1. B-niobium pentoxide, gallium substituting for niobium: HSE (remark: a charge may not be stable) classical barrier height E_b for radiationless electron capture at defect charge -1 0.14 eV